1. YCaPS [R3m]: LDA+SOC calculated band gap 0.44 eV
2. SrBa [P6̄m2]: HSEsol volume 59.0 Å³/atom
3. PtMoTi₂ [Fm3̄m]: PBEsol (remark: without LO-TO splitting) top optical phonon 268 cm-1
4. V2MoPd [P4/nmm]: MACE-MPA-0 (machine-learned potential) shear modulus (Hill average) 61.49 GPa, Young's modulus (Hill average) 168.4 GPa, elastic constant C11 324.7 GPa, elastic constant C12 158.9 GPa, elastic constant C13 163.1 GPa, elastic constant C33 317.9 GPa
5. NiAs-type aluminum arsenide [P6₃/mmc], biaxial ε∥ = -2.4%, (0001) plane: optB88-vdW lowest optical phonon at the zone centre (negative if imaginary) 138.1 cm⁻¹
6. GaYH₆ [R3̄m]: revTPSS calculated band gap 0.00 eV
7. hcp aluminum, ε = +1.6% along [0001], all other strain components zero: vdW-DF3-opt1 (remark: without LO-TO splitting) top optical phonon 286 cm-1
8. NbCu₂As₂ [P3̄m1]: r2SCAN lowest optical phonon at the zone centre (negative if imaginary) 95.35 cm⁻¹
9. In₂NiSc₃ [P4/mmm]: PET-OMat-S (machine-learned potential) energy of formation -0.48 eV/atom
10. TiTaGeSi₃ [C2]: PBEsol (remark: without LO-TO splitting) top optical phonon 403 cm-1
11. SnAu₂Ba [R3̄m]: PBEsol energy of formation -0.56 eV/atom
12. wurtzite cadmium telluride, pressure: 2 GPa: HSE06 lowest optical phonon at the zone centre (negative if imaginary) 26.93 cm⁻¹
13. CaSr₂F₆ [Immm]: PBEsol mean electron mass 0.52 m_e
14. K₂FrF₃ [P3̄m1], +1.2% uniaxial deformation along [0001]: SG4 calculated band gap 5.26 eV
15. Zr3PbO8 [I-42m]: AM05 volume 11.6 Å³/atom
16. InFe [P6/mmm]: HSE06 (remark: without LO-TO splitting) top optical phonon 265 cm-1
17. SrGeSn2O6 [Imm2]: MGGAC calculated band gap 2.24 eV
18. SnTiCu [P6₃mc]: r2SCAN density of states within about 0.2 eV of the Fermi level 0.494 states/eV per atom
19. ScYSb [P4/nmm]: SCAN energy of formation -0.97 eV/atom
20. PbSnCu₄Se₆ [Cm]: LDA (remark: doubtful: it includes the strain energy of another functional's geometry) energy of formation -0.21 eV/atom
21. Cs2SiP2 [Ibam]: evGW@r²SCAN calculated band gap 2.82 eV
22. Zr2MoAu [P4/mmm], +1.5% shear strain between [100] and [001]: PBEsol density of states within about 0.2 eV of the Fermi level 0.781 states/eV per atom, mean Fermi velocity 3.936 10⁵ m/s, energy relative to the unstrained cell 0.452 meV/atom, shear stress 0.551 GPa
23. ruthenium diselenide [P4₂/mnm]: r2SCAN energy of formation -0.21 eV/atom; vs measured: RuSe2 (Pa-3): formation enthalpy = -170.55 kJ/mol
24. CuGa2PSe2 [I-4m2]: r2SCAN mean electron mass 0.09 m_e